{"formula": "2H-lead iodide", "xc": "optB86b-vdW", "ρ_calc [g cm⁻³]": 6.05, "E_hull (compound itself excluded from the hull) [meV atom⁻¹]": -630, "experimental value": "density 6.16 g/cm³ (2H)"}
{"formula": "HfOs2B2", "sg": "Fddd", "xc": "r2SCAN", "ρ_calc [g cm⁻³]": 14.20, "E_hull (compound itself excluded from the hull) [meV atom⁻¹]": 298, "cohesion energy [eV/atom]": 7.34, "density of states at the Fermi energy [per eV per atom]": 0.33}
{"formula": "Gd2TlN", "sg": "P6_3/mmc", "xc": "r2SCAN", "ρ_calc [g cm⁻³]": 9.97, "E_hull (compound itself excluded from the hull) [meV atom⁻¹]": 52, "cohesion energy [eV/atom]": 4.81, "density of states at the Fermi energy [per eV per atom]": 0.30}
{"formula": "(SCl2)(POCl3)", "sg": "P-1", "xc": "r²SCAN+D4", "ρ_calc [g cm⁻³]": 2.07}
{"formula": "Heusler Co2NbAl", "sg": "Fm-3m", "xc": "r²SCAN+rVV10", "ρ_calc [g cm⁻³]": 7.61, "E_hull (compound itself excluded from the hull) [meV atom⁻¹]": -123, "cohesion energy [eV/atom]": 5.58, "density of states at the Fermi energy [per eV per atom]": 0.20}
{"formula": "CeHg3Cd2Zn", "sg": "Fmm2", "xc": "PBE", "ρ_calc [g cm⁻³]": 10.46, "E_hull (compound itself excluded from the hull) [meV atom⁻¹]": 74, "cohesion energy [eV/atom]": 1.22, "density of states at the Fermi energy [per eV per atom]": 1.15}
{"formula": "RbSn2Cl5", "sg": "I4/mcm", "xc": "r²SCAN+rVV10", "ρ_calc [g cm⁻³]": 3.70, "E_hull (compound itself excluded from the hull) [meV atom⁻¹]": -16, "cohesion energy [eV/atom]": 3.32}
{"formula": "ScPtP", "sg": "Pnma", "xc": "r2SCAN", "ρ_calc [g cm⁻³]": 9.50, "E_hull (compound itself excluded from the hull) [meV atom⁻¹]": -10, "cohesion energy [eV/atom]": 5.72, "density of states at the Fermi energy [per eV per atom]": 0.05}